Simulation summary

Within r²SCAN, a neutral monovacancy (12-fold site) in A15 elemental iron (32-atom cell, chemical potentials of the pure elements) is found to have a ΔE_f of 2.1 eV.
Within GGA-PBEsol, a neutral vacant Ni site (site 1 of 2) in PtNi6Ge (P-6m2, hexagonal) (24-atom cell, chemical potentials of the pure elements) is found to have a ΔE_f of 1.3 eV.